According to HSE06 on r²SCAN geometries, an O atom (bonded to 2 In, 1 Ga and 1 Zn; 3.68 Å from the defect) at an O vacancy (charge 0; the missing O was bonded to 1 In, 1 Ga and 2 Zn; nearest metals Ga at 1.6 Å, Zn at 1.9 Å, Zn at 2.5 Å, In at 2.5 Å and Ga at 3.5 Å) in a-InGaZnO4 (cooling rate 3 K/ps) (remark: such values missed their lab check; a learned potential made the glass) has a quadrupole coupling C_Q of ¹⁷O of -3.31 MHz.